Computed values

Compound; Case; Method; Remark; Result
reaction Al(CH3CH(CH2)CH3)Cl2* → AlCl2* + CH3CH(CH2)CH3* on Al/Ir-terminated IrAl(110); -; harmonic transition-state theory on optB88-vdW//rev-vdW-DF2; "the same calculation in rev-vdW-DF2 missed its lab check on barriers; an earlier saddle may be higher"; "log10 of the forward rate constant in s⁻¹ (200 °C) 11.0; log10 of the forward rate constant in s⁻¹ (300 °C) 11.2; log10 of the forward rate constant in s⁻¹ (400 °C) 11.4; log10 of the backward rate constant in s⁻¹ (300 °C, per site at unit coverages) 9.6; log10 of the reaction probability per collision from the gas (300 °C) 0.0"
Si–N bond cleavage by H2O, aided by H2PO4⁻(aq), in the Si(NHSiH3)3-NH2 cluster model of silicon nitride; associative attack at 1 molar etchant, with 3 more water molecules included explicitly; PBE0-D3(BJ)/SMD//B3LYP-D4; this method missed its lab check; "Gibbs energy of the reactant complex relative to the separated reactants (25 °C) 5.9 kJ/mol; Gibbs energy of the first transition state relative to the separated reactants (Si-O forms and H transfer, 25 °C) 37.8 kJ/mol; Gibbs energy of the intermediate relative to the separated reactants (adduct, 25 °C) 4.4 kJ/mol; Gibbs energy of the product complex relative to the separated reactants (25 °C) -55.6 kJ/mol"
fluorinated silica glass (SiOF) at 7 at.% F (simulated as Si36F8O68); reaction Si-F + H2O → Si-OH + HF of one molecule with one Si-F bond, at one 1.58 Å bond picked as typical, with the attacked Si bonded to F at 1.58, O at 1.60, O at 1.61 and O at 1.61 Å, and the leaving F to 1 Si, at the transition state; r2SCAN+rVV10; the glass is a bond-switching model; "imaginary wavenumber with the rest of the glass held still 650 cm-1; distance from the attacked Si to the leaving F 1.98 Å; distance from the attacked Si to the molecule's O 1.76 Å; distance from the molecule's O to the transferred H 1.14 Å; distance from the leaving F to the transferred H 1.25 Å"
amorphous HfO2 with 6.7 OH per nm²; full inhibitor layer of pinacolborane (bound by HBpin + H* → BC6H12O2* + H2), 1.19 nm² cell, 3.3 molecules per nm²; r2SCAN+rVV10; "this method missed its lab check on layers' densities and losses; one patch of a glass that a learned potential made; sensitive to the site; the full layer is bonded otherwise than a lone molecule"; "mean reaction energy per molecule -1.50 eV; reaction energy of putting back the most weakly held molecule -1.04 eV"
corundum (Al2O3); C_O–H_i center, charge 0, spin 1/2, about C1 symmetry, nucleus: Al with 5 O at 1.83 to 2.04 Å and 1 C at 2.08 Å, 2.08 Å from the atom with the most spin; DD-PBE0 on HSE06 geometries; -; "quadrupole coupling eQVzz/h of ²⁷Al -4.64 MHz; net spin on the atom (in its Voronoi cell) 0.054 electrons"
gaseous RuH2F2; name: difluorodihydridoruthenium; ωB97X-D3(BJ); -; "Hirshfeld charge on the Ru atom 0.60 e; Hirshfeld charge on each H atom -0.02 e; Hirshfeld charge on each F atom -0.28 e; Hirshfeld spin population on the Ru atom 1.64; Hirshfeld spin population on each H atom -0.01; Hirshfeld spin population on each F atom 0.20"
Ge; point defect V_Ge, spin state with total moment 0 μB for defect charge 0 and 1 μB for defect charge -1; HISS; "the spin is unsure; such values missed their lab check"; "vertical emission energy if radiative (electron capture at charge 0) 0.63 eV; vertical photoionization energy (electron release from charge -1) 0.82 eV; vertical emission energy if radiative (hole capture at charge -1) 0.24 eV; vertical photoionization energy (hole release from charge 0) 0.44 eV"
isolated neutral N–Cs atom pair; lowest-energy state found, zero impact parameter, as a function of c.m. collision energy; scalar-relativistic PBE0; not checked against measurements; "distance of closest approach (at 1000 eV) 0.460 Å; distance of closest approach (at 3000 eV) 0.2952 Å"